Simulation summary

Task: estimate the hybrid DFT (HSE06) result for AgMgGaSe3 (space group Cm).
Answer: calculated Eg 1.3 eV

Q: What does hybrid DFT (HSE06) give for TbBi2O4Cl (space group P4/mmm, No. 123) (remark: 4f levels left out)?
A: The calculated Eg is 2.4 eV.

Q: What does DD-r2SCANH with spin-orbit coupling give for Rb2PtTe2 (space group Immm, No. 71)?
A: The calculated Eg is 2.0 eV.

Task: estimate the G0W0 with spin-orbit coupling result for CaAg2Se2 (space group P-3m1, No. 164).
Answer: calculated Eg 1.6 eV

Q: What does hybrid DFT (HSE06) give for AgInSnSe4 (space group I-4, No. 82)?
A: The calculated Eg is 1.6 eV.
Experimentally, AgInSnSe4 (tetragonal) has a band gap of 0.94 eV.

Task: estimate the hybrid DFT (HSE06) result for Mg4Mo2O9 (space group P-3c1).
Answer: calculated Eg 1.4 eV

Q: What does r2SCAN+rVV10 give for Sr2Ag3In (space group Cm, No. 8)?
A: The calculated Eg is 0.0 eV.

Q: What does hybrid DFT (HSE06) give for LuAg16Ga7B8Se32 (space group I-4, No. 82)?
A: The calculated Eg is 1.9 eV.